Calculated properties

Compound; Symmetry; Functional; Result
GeAs4Te7; P-3m1; the study of doping limits (r2SCAN+rVV10, against HSE06's band edges); "n-type doping limit below the conduction-band bottom 0.55 eV; p-type doping limit above the valence-band top -0.02 eV"
tetragonal InCd2CuS4; I-42m, no. 121; the study of doping limits (r2SCAN+rVV10, against HSE06's band edges); "n-type doping limit below the conduction-band bottom 0.14 eV; p-type doping limit above the valence-band top 0.53 eV; lower doping limit 0.14 eV"
monoclinic SnHgAg2Se2S2; C2, no. 5; the study of doping limits (r2SCAN+rVV10, against HSE06's band edges); "n-type doping limit below the conduction-band bottom -0.05 eV; p-type doping limit above the valence-band top 0.29 eV"
rhombohedral Ga4HgAs4S; R3m, no. 160; the study of doping limits (r2SCAN, against HSE06's band edges); "n-type doping limit below the conduction-band bottom -0.08 eV; p-type doping limit above the valence-band top 0.63 eV; lower doping limit -0.08 eV"
Aurivillius-phase Ta2Bi2CaO9; Cmc21, no. 36; the study of doping limits (r2SCAN, against HSE06's band edges); "n-type doping limit below the conduction-band bottom 1.09 eV; p-type doping limit above the valence-band top 1.38 eV"
trigonal Mg2SrN2; P-3m1, no. 164; the study of doping limits (r2SCAN+rVV10, against HSE06's band edges); "n-type doping limit below the conduction-band bottom 0.11 eV; p-type doping limit above the valence-band top 0.32 eV; higher doping limit 0.32 eV"
hexagonal PbKP; P63mc, no. 186; the study of doping limits (r2SCAN+rVV10, against HSE06's band edges); "n-type doping limit below the conduction-band bottom -0.43 eV; p-type doping limit above the valence-band top -0.47 eV; higher doping limit -0.43 eV"
orthorhombic CdMg2SeS2; Cmc21, no. 36; the study of doping limits (r2SCAN, against HSE06's band edges); "n-type doping limit below the conduction-band bottom -0.23 eV; p-type doping limit above the valence-band top 0.20 eV"
cubic SnCa6O8; Fm-3m, no. 225; the study of doping limits (r2SCAN, against HSE06's band edges); "n-type doping limit below the conduction-band bottom 0.56 eV; p-type doping limit above the valence-band top 1.90 eV"
BiSb3Te3S3; Cm; the study of doping limits (r2SCAN+rVV10, against HSE06's band edges); "n-type doping limit below the conduction-band bottom 0.192 eV; p-type doping limit above the valence-band top -0.21 eV"
orthorhombic Ag6SrO4; Pnna, no. 52; the study of doping limits (r2SCAN, against HSE06's band edges); "n-type doping limit below the conduction-band bottom 0.26 eV; p-type doping limit above the valence-band top 0.07 eV; lower doping limit 0.07 eV"
tetragonal CaB2C2; I4/mcm, no. 140; the study of doping limits (r2SCAN, against HSE06's band edges); "n-type doping limit below the conduction-band bottom -1.94 eV; p-type doping limit above the valence-band top -0.24 eV"
monoclinic In3YN4; Cm, no. 8; the study of doping limits (r2SCAN, against HSE06's band edges); "n-type doping limit below the conduction-band bottom -2.36 eV; p-type doping limit above the valence-band top 0.57 eV; higher doping limit 0.57 eV"
hexagonal Ge2Sb2Te5; -; the study of doping limits (r2SCAN+rVV10, against HSE06's band edges); "n-type doping limit below the conduction-band bottom 0.61 eV; p-type doping limit above the valence-band top -0.06 eV; lower doping limit -0.06 eV"
rhombohedral HfLi2TeO6; R3, no. 146; the study of doping limits (r2SCAN, against HSE06's band edges); n-type doping limit below the conduction-band bottom 1.57 eV
CuGaTeS; Cc; the study of doping limits (r2SCAN, against HSE06's band edges); "n-type doping limit below the conduction-band bottom 0.64 eV; p-type doping limit above the valence-band top -0.23 eV"